Computed values

Formula, Method, Remark, d(Nb)_min at the bottom of the step [Å], qB at the foot of the step [e], Size of the Hirshfeld local spin moment at the step foot [μ_B]
single Ru atom adsorbed at a close-packed step of Nb(110), PBEsol, "the adatom is metastable, as it's lower once it enters or rearranges the surface", 2.37, -0.96, 0.00